{"formula": "Ba3ZrTi2O9", "sg": "P4mm, #99", "xc": "GGA-PBEsol", "remark": "doubtful", "orientationally averaged effective hole mass (harmonic average) [m₀]": 1.206}
{"formula": "Ge3Zr2TiO9", "sg": "Amm2, #38", "xc": "GGA-PBEsol", "orientationally averaged effective hole mass (harmonic average) [m₀]": 0.756}
{"formula": "ZrGeSiO6", "sg": "P2, #3", "case": "on the lattice of TiGeSiO6", "xc": "GGA-PBEsol", "remark": "doubtful", "orientationally averaged effective hole mass (harmonic average) [m₀]": 2.551}
{"formula": "HgMnS2", "sg": "Cm, #8", "xc": "GGA-PBE", "remark": "doubtful", "orientationally averaged effective hole mass (harmonic average) [m₀]": 1.227}
{"formula": "LuScAl2O6", "sg": "R3", "xc": "r²SCAN", "remark": "doubtful", "orientationally averaged effective hole mass (harmonic average) [m₀]": 1.021}
{"formula": "ordered MoSe0.5Te1.5", "sg": "P3m1, #156", "case": "-1.2% biaxial strain in the (0001) plane", "xc": "rev-vdW-DF2", "orientationally averaged effective hole mass (harmonic average) [m₀]": 2.320, "E_strained − E_unstrained [meV per atom]": 3.823, "mean in-plane stress σ_∥ (positive = tensile) [GPa]": -2.069}
{"formula": "Rb2SnF6", "sg": "P-3m1, #164", "case": "on the lattice of Rb2GeF6", "xc": "SCAN", "remark": "doubtful", "orientationally averaged effective hole mass (harmonic average) [m₀]": 5.783}
{"formula": "MgCdZnO3", "sg": "Cm", "case": "at 8 GPa", "xc": "DFT-LDA", "orientationally averaged effective hole mass (harmonic average) [m₀]": 0.506}
{"formula": "SrPbZr2O6", "sg": "I4mm, #107", "xc": "optB88-vdW", "remark": "doubtful", "orientationally averaged effective hole mass (harmonic average) [m₀]": 1.624}
{"formula": "BaSrHfSnO6", "sg": "P4/nmm, #129", "xc": "r²SCAN", "orientationally averaged effective hole mass (harmonic average) [m₀]": 1.425, "G_VRH [GPa]": 104.9, "E_Hill [GPa]": 260.4, "elastic stiffness c11 [GPa]": 301.5, "elastic stiffness c12 [GPa]": 110.3}
{"formula": "ordered GaSe0.5S0.5", "case": "sheet", "xc": "GGA-PBEsol", "remark": "doubtful", "orientationally averaged effective hole mass (harmonic average) [m₀]": 2.877}
{"formula": "Ba3Sn2O7", "sg": "I4/mmm", "xc": "GGA-PBE", "remark": "doubtful", "orientationally averaged effective hole mass (harmonic average) [m₀]": 1.441}
{"formula": "Zn3SeTe2", "sg": "I-4m2, #119", "case": "+1.2% uniaxial strain along [001]", "xc": "GGA-PBEsol", "orientationally averaged effective hole mass (harmonic average) [m₀]": 0.182, "E_strained − E_unstrained [meV per atom]": 0.508, "longitudinal stress in uniaxial tension (+) or compression (−) [GPa]": 0.532}
{"formula": "PdSeO4", "sg": "C2/c, #15", "case": "+3.6% shear strain between [100] and [010]", "xc": "GGA-PBEsol", "orientationally averaged effective hole mass (harmonic average) [m₀]": 2.422, "E_strained − E_unstrained [meV per atom]": 1.332, "tangential stress [GPa]": 0.733}
{"formula": "Li3PSeS3", "sg": "Amm2, #38", "xc": "DFT-LDA", "remark": "doubtful", "orientationally averaged effective hole mass (harmonic average) [m₀]": 1.166}
{"formula": "rocksalt RbBr", "sg": "Fm-3m, #225", "case": "+1% biaxial strain in the (001) plane", "xc": "GGA-PBEsol", "orientationally averaged effective hole mass (harmonic average) [m₀]": 1.368, "E_strained − E_unstrained [meV per atom]": 0.782, "mean in-plane stress σ_∥ (positive = tensile) [GPa]": 0.339}